{"compound": "monoclinic Sr2MgB2S6", "space_group": "C2/m", "method": "DFT (PBEsol)", "mean distance from the S site to its first shell of neighbours [Å]": 1.811}